Simulation summary

| formula | symmetry | system | functional | electronic DOS in a window of about ±0.2 eV centered on the Fermi energy [states/eV per atom] |
|---|---|---|---|---|
| MoNi2 | P6/mmm, hexagonal | (10-10)-oriented surface, d_slab = 10.5 Å | HSE | 0.832 |
| SnAsTe3 | R3m, rhombohedral | two-dimensional structure, layer count 1 | vdW-DF2 | 0.528 |
| AuAl | Pnma, orthorhombic | (100)-oriented surface, d_slab = 6.2 Å | rVV10 | 0.332 |
| Y3CuGa2Al3 | P-62m, hexagonal | (10-10)-oriented surface, d_slab = 12.0 Å | r2SCAN+rVV10 | 0.419 |